the Ruddlesden-Popper phase Sr5Ti4O13 ((001) film at +1% biaxial strain, space group Cmc21, the ideal Ruddlesden-Popper cell's axes a ≤ b) was studied in LDA (remark: the same calculation in PBEsol on the r2SCAN+rVV10 structure missed its lab check; its symmetry isn't settled), where its electronic dielectric constant along a equals 5.83, its relative permittivity at optical frequencies for E ∥ b equals 5.83 and its high-frequency dielectric constant along c equals 5.69.
cyclo-C(CH2CH3)CH2CH2CH2CH/NiAl(110) (Al/Ni termination) was studied in r2SCAN+rVV10//rev-vdW-DF2 (remark: the same calculation in rev-vdW-DF2 missed its lab check on binding energies), where its adsorption free energy in the harmonic approximation at 200 °C and 10 Pa equals 0.50 eV, its adsorption free energy in the harmonic approximation at 300 °C and 10 Pa equals 0.76 eV and its adsorption free energy in the harmonic approximation at 400 °C and 10 Pa equals 1.01 eV.
Within r2SCAN-D4//PBE0-D3(BJ), the gas-phase reaction Sb(NEtMe)3 → Sb(NEtMe)2 + NEtMe (remark: not checked against measurements) is found to have a bond dissociation enthalpy at 298 K of 203.9 kJ mol⁻¹.
Within PBEsol on r2SCAN+rVV10 geometries, a free-standing (100) slab of nonpolar orthorhombic (Pbcn) HfO2 with 6 cation layers (top and bottom surfaces each with 1 O swapped for as many NH per 30 Å², Miller indices of the 4.9 × 5.7 × 5.2 Å cell) (remark: not checked against measurements; sensitive to the arrangement of H) is found to have an absolute difference in E_vac between the top and bottom surfaces of 0.00 eV.
Within HSE06 on r2SCAN geometries, an O atom (bonded to 1 Ga and 2 Zn; 3.93 Å from the defect) at an O vacancy holding two H (charge +2; as one H on metal and a hydroxyl; the missing O was bonded to 2 In and 1 Ga; nearest metals Ga at 1.9 Å, In at 2.0 Å, In at 2.3 Å, Ga at 3.3 Å and Zn at 3.6 Å) in a-InGaZnO4 model prepared by cooling at 3 K/ps (remark: such values missed their lab check; a learned potential made the glass) is found to have an electric quadrupole coupling constant C_Q of the O-17 nucleus of 5.25 MHz.
1/6[-1-12](111) slip in zirconium carbide [Fm-3m, #225] was studied in PBEsol on r2SCAN geometries (remark: not checked against measurements), where its GSFE at full slip (normal relaxation only) equals 2788 mJ/m².
Within PBE0-D3(BJ)//ωB97X-D3(BJ), the gas-phase dissociative electron attachment e⁻ + SiEt(OMe)3 → Si(OMe)3⁻ + C2H5 (remark: not checked against measurements) is found to have an Eth (thermochemical, 0 K) of 2.48 eV.
A C atom (in C2H5; bonded to 2 H and C, and to 3 W of the surface) of reacted GaEt3 (split into C4H10Ga (on W) and C2H5 (on W)) on uncovered (110) face of tungsten (adsorbate coverage of 0.88 per nm²) was studied in RPBE ΔSCF on r2SCAN+rVV10 geometries (remark: not checked against measurements; other products may be lower), where its core-level C 1s binding-energy shift (relative to C bonded to 2 H, C and Ga in gaseous GaEt3, after adding the adsorbate-free surface's work function) equals 0.26 eV.
Within rev-vdW-DF2//r2SCAN+rVV10, RuO4 adsorbed on a full inhibitor layer of CF3COOH (bound by CF3COOH + NH2* → C2O2F3* + NH3; 3.4 per nm²), less one molecule per cell, on amorphous Si3N4 film surface with NH2 and NH site densities of 4.3 and 4.3 nm⁻², respectively (1.16 nm² of surface per supercell) (remark: not checked against measurements; one patch of a glass that a learned potential made; the slab has a lower form) is found to have a non-dissociative adsorption energy (negative if bound) of -0.46 eV.
amorphous TaN (melt-quenched, atoms at rest) was studied in LDA + Kubo-Greenwood on PBEsol geometries (remark: the same calculation in r2SCAN missed its lab check on glasses; the true value may be far higher, owing to localization; a learned potential made the glass), where its ρ0 equals 278 μΩ-cm.
Within a mean-field microkinetic model on rev-vdW-DF2 (worse than guessing on published processes), thermal ALD Mo on Mo(110), pulse sequence MoCl5 → CH3CH2I → H2 (doses: 10 Pa for 2 s then 100 Pa for 10 s then 100 Pa for 10 s, with 5 s purges) (remark: this model missed its lab check; no growth of Mo; that may be false, as this functional puts deposition too far uphill; not yet steady) is found to have a net growth per cycle (GPC) of Mo at 400 °C of 0.052 atoms/nm².
Within rev-vdW-DF2 on r2SCAN+rVV10 geometries, one Ar atom in BPSG oxide with atomic ratios B/Si = 3/14 and P/Si = 2/14 (simulation cell Si28B6P4O75) (deepest energy well in a single cell, centered 2.93 Å from the closest atom of the undisturbed matrix, with a closest contact of 3.09 Å between Ar and O) (remark: not checked against measurements; the glass is a bond-switching model) is found to have an energy of solution from the gas phase (negative if energetically favourable) of -0.16 eV.
Within HSE06, F_i in monoclinic zirconia [P21/c, #14] (spin magnetic moments of 1 and 0 μB in charge states 0 and -1, respectively, metastable in charge state -1) (remark: the host also self-traps holes; from an extrapolated curve; such barriers missed their lab check, and real ones can be far lower) is found to have a classical hole trapping barrier from configuration-coordinate potential energy curves, defect charge -1 before capture of 0.01 eV.
Within r2SCAN+rVV10//rev-vdW-DF2, Ti(cyclo[CCHCHCHCH])(CH3)2Cp adsorbed on Si-terminated C49-TiSi2(021) (axes a < c < b) (remark: the same calculation in rev-vdW-DF2 missed its lab check) is found to have an E_f [reference phases: Ti(s), CH4(g), H2(g)] of 11.71 eV.
the gas-phase ion-pair dissociation e⁻ + CH2FCl → CH2Cl⁺ + F⁻ + e⁻ was studied in B2GP-PLYP-D3(BJ)//ωB97X-D3(BJ) (remark: not checked against measurements), where its Eth (thermochemical, 0 K) equals 9.95 eV.
SiO adsorbed on Ir(211) was studied in rev-vdW-DF2, where its vibrational zero-point energy change accompanying adsorption equals 0.06 eV, its total net Bader charge summed over the adsorbate atoms equals 0.39 e, its Δφ on adsorption at 1.09 nm² per adsorbate equals 0.19 eV and its highest harmonic wavenumber of the adsorbate equals 869 cm^-1.
An added Al atom (bonded to 5 O at 1.84 to 1.92 Å; 2.6 Å into the amorphous HfO2 from the electrode's outer plane) at Al on N's site (2.6 Å into the amorphous HfO2 from the electrode's outer plane) in a stack of amorphous HfO2 between TiN(001) electrodes was studied in r2SCAN (remark: one small model of the interface; the stack has a lower, rebuilt form; includes a wider rearrangement of the stack; atoms move off their sites), where its ground-state net Bader charge on the aluminum atom equals 2.50 e and its electron gain on the core-hole atom in bands within about 1 eV of the Fermi level equals 0.10.
Within ωB97M-V/C-PCM//B3LYP-D4, the aqueous oxidation of the Si-C bond of Si(OH)3-CH2SiH3 (a cluster model of SiC or SiCO) by H2O2 with F⁻ (stepwise oxidation mechanism, with 3 additional explicit waters, etchant as a preformed complex at 1 M) (remark: this method missed its lab check; the change with temperature is unreliable) is found to have a per-bond log10 TST rate (rate in s⁻¹) for 1 M preassociated etchant at T = 80 °C of -11.7.
the gas-phase reaction Zr(MeCp)(NEtMe)3 → Zr(MeCp)(NEtMe)2 + NEtMe was studied in a collision-limit estimate on ωB97M(2)//PBE0-D3(BJ) (remark: not checked against measurements), where its upper limit of log10 k∞ (k∞ in s⁻¹) at 200 °C equals -18.0, its upper limit of log10 k∞ (k∞ in s⁻¹) at 300 °C equals -11.3 and its upper limit of log10 k∞ (k∞ in s⁻¹) at 400 °C equals -6.6.
The initial uptake of HfCl4 after the inhibitor 3-hexyne (100 Pa; a layer with a one-molecule gap in each cell wherever it stays) on bare Ru(0001) vs. a-HfO2 (6.7 OH/nm²) (P_prec = 10 Pa) was studied in transition-state theory on r2SCAN+rVV10 (no better than guessing on published processes) (remark: this method missed its lab check on sticking probabilities; first steps on ideal surfaces, not a film's selectivity; one patch of a glass that a learned potential made; this approach missed its lab check on selectivity; uptake on HfO2 may be too high; uptake on Ru(0001) is rough), where its log10 of the ratio of the uptake rate on Ru(0001) to that on HfO2 at 150 °C equals -1.1.
the gas-phase dissociation InMe(NCO) → InMe + NCO was studied in ωB97M-V//ωB97X-D3(BJ) (remark: not checked against measurements), where its bond dissociation energy D_0 equals 2.57 eV.
Within HSE06, Cl on C's site in 3C-SiC [F-43m] (3C polytype, charge +2, spin 1/2, about Td symmetry, nucleus: C with 4 Si at 1.87 to 1.89 Å, 3.57 Å from the atom with the most spin, mean of 6 alike) (remark: the cell is far too small for this state) is found to have an isotropic HFCC for ¹³C of 18.3 MHz, a dipolar ¹³C hyperfine coupling constant T (A∥ = a_iso + 2T) of -0.04 MHz, a spin-up minus spin-down electron count in the atom's Voronoi cell of 0.003 electrons and a net s-electron spin within the atom's projector augmented-wave sphere of 0.002 electrons.
Within PBEsol on HSE06 geometries, V_Al in θ-alumina [C2/m, #12] (charge +2, spin 3/2, on the Al site with 4 O at a mean 1.77 Å, about C1 symmetry, nucleus: Al with 6 O at 1.78 to 2.10 Å, part of the defect, 3.49 Å from the atom with the most spin) (remark: a lower, rearranged state exists; the state is in doubt; the ground state is unsure; the isotropic part lacks core polarization) is found to have a ²⁷Al Fermi contact coupling A_iso of -7.99 MHz and a ²⁷Al dipolar hyperfine coupling b (A∥ = a_iso + 2b) of 0.33 MHz.
the homogeneous gas-phase silylation step MoCl4 + SiH2Cl2 → Mo(SiHCl2)Cl3 + HCl was studied in PW6B95-D3(BJ)//ωB97X-D3(BJ) (remark: not checked against measurements), where its molar reaction enthalpy ΔrH at T = 298 K equals 73.8 kJ mol⁻¹.
Within RPBE, CH2/Cu(111), clean surface (1.14 intact molecules per nm²) is found to have a shortest C_ads–Cu_surf bond distance of 2.00 Å.
Ta-doped InGaZnO4 (R3m, 6.25% of In sites, 7.7×10²⁰ cm⁻³) (non-SOC calculation, crystal with distinct Ga and Zn layers, ordered array of charge-neutral dopants, undoped lattice constants from r2SCAN) was studied in LAK on r2SCAN geometries (remark: the same calculation in HSE06 missed its lab check), where its Burstein–Moss shift ΔEBM (undoped host, rigid bands, same electron concentration) equals 1.409 eV, its electron optical mass (pristine host, rigid-band model, same carrier concentration) equals 0.497 m_e and its unscreened plasma energy of the undoped host in the rigid-band approximation at the same electron concentration equals 2.06 eV.
Mg and Zr co-doped wurtzite AlN (16.7% and 16.7% of cation sites, respectively) ((0001)-oriented film at -1% biaxial strain, single Al32Mg8Zr8N48 special quasirandom structure) was studied in r2SCAN+rVV10, where its volume per cation site equals 22.72 Å3, its c/a equals 1.585, its mean u parameter equals 0.3860 and its mean in-plane stress (tensile positive) equals -3.3 GPa.
Hf0.5Zr0.5O2 in the polar orthorhombic Pca2_1 structure with La replacing 12.5% and Ce replacing 6.25% of the cations, charge-balanced by vacancies on 3.12% of the O sites (fully relaxed, one Hf13Zr13La4Ce2O62 special quasirandom structure (SQS), single-domain, x_1 along the long axis and x_3 along P, with P referenced to fluorite) was studied in HSE06 (remark: not checked against measurements; the polar phase is strongly distorted), where its piezoelectric tensor component e33 equals -0.87 C/m2, its piezoelectric tensor component e31 equals -1.06 C/m2, its piezoelectric tensor component e32 equals -1.01 C/m2, its piezoelectric tensor component e15 equals 0.06 C/m2 and its piezoelectric tensor component e24 equals 0.37 C/m2.
RhCl(CO)2 + HN(CH3)2 → Rh(N(CH3)2)(CO)2 + HCl (protonolysis, gas phase) was studied in collision-limit rate theory on PW6B95-D3(BJ)//ωB97X-D3(BJ) (remark: the same calculation in ωB97M-V missed its lab check on rates; no saddle was found, and the real rate may be far lower; the pair may be trapped as a complex), where its common logarithm of an upper bound on the second-order rate coefficient in cm³ molecule⁻¹ s⁻¹ at 100 °C in the infinite-pressure limit equals -20.4, its common logarithm of an upper bound on the second-order rate coefficient in cm³ molecule⁻¹ s⁻¹ at 200 °C in the infinite-pressure limit equals -18.4, its common logarithm of an upper bound on the second-order rate coefficient in cm³ molecule⁻¹ s⁻¹ at 300 °C in the infinite-pressure limit equals -17.1 and its common logarithm of an upper bound on the second-order rate coefficient in cm³ molecule⁻¹ s⁻¹ at 400 °C in the infinite-pressure limit equals -16.1.
The reaction GeH3SiH3(g) + H* → SiH3* + GeH4(g) (exchange with a surface group; the two bonds swap partners) at a surface Ge atom next to Ge on hydrogen-covered Si(001) with a (2×1) reconstruction (simulation box cross-sectional area: 2.36 nm2) was studied in HSE06-D3(BJ)//r2SCAN+rVV10 with a CCSD(T) cluster correction (remark: not checked against measurements), where its energy barrier relative to the adsorbed reactants equals 2.57 eV, its barrier height measured from the separated reactants equals 2.09 eV, its reverse barrier height measured from the adsorbed product state equals 2.69 eV and its effective barrier with desorption included (largest climb from any state to a later one along the reaction path) equals 2.57 eV.
The reaction Hf-O-H* + ZnEt2 → Hf-O-ZnEt* + C2H6 (next cycle's ligand exchange; following O-H* + HfCl4 → O-HfCl3* + HCl and then O-HfCl3* + H2O → O-HfCl2(OH)* + HCl and then O-HfCl2(OH)* + H2O → O-HfCl(OH)2* + HCl and then O-HfCl(OH)2* + H2O → O-Hf(OH)3* + HCl; the grafted Hf is bonded to one O and one OH of the surface) on α-cristobalite SiO2(101) with single silanols (one OH per surface Si) at 4.9 per nm² (slab model with a 1.63 nm² lateral cell) was studied in transition-state theory on ωB97M-V//r2SCAN+rVV10 (remark: r2SCAN+rVV10 missed its lab check on barriers), where its log10 of the rate constant in s⁻¹ from the adsorbed state at 300 °C equals 5.0 and its log10 of the rate constant in s⁻¹ from the adsorbed state at 400 °C equals 6.2.
[Ru(HO2)(OH)(H2O)4]+ in water (octahedral, doublet, ligand bound by 1 O, protonated at O; ligand, in any protonation state: peroxide) was studied in B3LYP-D4/C-PCM with no outer waters, where its Ru–O(ligand) distance equals 1.914 Å, its r(Ru-OH) equals 1.940 Å, its d_min(Ru–OH2) equals 2.106 Å and its longest Ru–O(aqua) distance equals 2.158 Å.